Simulation summary

## amorphous InGaZnO4 (cooled at 270 K/ps), O atom (neighbours Ga at 1.95 Å (which has 4 O), Ga at 1.99 Å (5 O), Zn at 2.01 Å (4 O), In at 2.23 Å (5 O)), defect-free, quenched sample 4
DFT-r2SCAN results
remark: not checked against measurements; a learned potential made the glass
initial-state O 1s binding-energy shift (relative to its element's mean in the defect-free film): 0.07 eV